When Al$_{2}$Ga$_{2}$P$_{2}$AsSb [Pmm2] is calculated with r²SCAN, the lowest ω$_{opt}$(Γ) (< 0 if imaginary) is 74.40 1/cm.
We ran SevenNet-l3i5 (machine-learned potential) on RuNiCu$_{4}$ [P4/mmm] and found that its lowest ω$_{opt}$(Γ) (< 0 if imaginary) is 84.12 1/cm.
When Cd$_{3}$ZnSe$_{4}$ [R3m] is calculated with SevenNet-0 (machine-learned potential), the lowest ω$_{opt}$(Γ) (< 0 if imaginary) is 29.20 1/cm.
When CsRbZn$_{2}$P$_{2}$ [P$\bar{3}$m1] is calculated with PET-OMat-S (machine-learned potential), the lowest ω$_{opt}$(Γ) (< 0 if imaginary) is 39.12 1/cm, the mean κ$_{lat}$ (T = 300 K) is 2.248 W/(m·K), the κ$_{lat}$ ⊥ c at 300 K is 2.961 W/(m·K), the κ$_{ph}$ ∥ c at 300 K is 0.823 W/(m·K) and the mean phonon thermal conductivity κ$_{ph}$ at 300 K, excluding phonon-isotope scattering is 2.309 W/(m·K).
Measurements on unstrained SrO (Fm-3m) find an electronic permittivity of 3.31 (square of refractive index, labelled sodium D line). Measurements on unstrained SrO (rock-salt, Fm-3m) find a refractive index of 1.87 (at 589 nm). When rock-salt SrO [Fm-3m] (-0.8% biaxial strain in the (001) plane) is calculated with GGA-PBEsol, the lowest ω$_{opt}$(Γ) (< 0 if imaginary) is 191.2 1/cm, the ⟨ε$_{∞}$⟩ is 3.892, the directionally averaged long-wavelength refractive index is 1.973 and the birefringence (n$_{e}$ − n$_{o}$) is -0.003.
When BeSe [P4$_{2}$/mnm] (+2% [001] uniaxial strain) is calculated with GFN1-xTB (tight binding), the lowest ω$_{opt}$(Γ) (< 0 if imaginary) is 56.33 1/cm.
When Hf$_{3}$TaBi$_{2}$P$_{2}$ [P3m1] is calculated with PET-OMAD-S (machine-learned potential), the lowest ω$_{opt}$(Γ) (< 0 if imaginary) is 65.03 1/cm.
We ran GGA-PBEsol on LiSrIrH$_{6}$ [F$\bar{4}$3m] and found that its lowest ω$_{opt}$(Γ) (< 0 if imaginary) is 113.5 1/cm, its ⟨ε$_{∞}$⟩ is 4.080, its directionally averaged long-wavelength refractive index is 2.020 and its birefringence (n$_{e}$ − n$_{o}$) is 0.000.
When NiAgAl2 [Fm-3m] is calculated with PET-OMat-S (machine-learned potential), the lowest ω$_{opt}$(Γ) (< 0 if imaginary) is 116.1 1/cm.
We ran GGA-PBEsol on InPd2Cu [Fm-3m] and found that its lowest ω$_{opt}$(Γ) (< 0 if imaginary) is 132.1 1/cm.
We ran GGA-PBEsol on Au$_{2}$HfCl$_{2}$Br$_{4}$ [C2/m] (with the lattice vectors of Tl$_{2}$HfCl$_{2}$Br$_{4}$) and found that its lowest ω$_{opt}$(Γ) (< 0 if imaginary) is -66.63 1/cm.
When SrGaH$_{5}$ [F$\bar{4}$3m] (with the lattice vectors of BaGaH$_{5}$) is calculated with r²SCAN (remark: doubtful: two programs disagree under PBEsol), the lowest ω$_{opt}$(Γ) (< 0 if imaginary) is -47.35 1/cm.